Computed values

Zr2Ir2FeCo (C2/m); MACE-MPA-0 (machine-learned potential); ΔE_mix vs. Imma ZrIrCo and Imma ZrIrFe: -4.620 meV atom⁻¹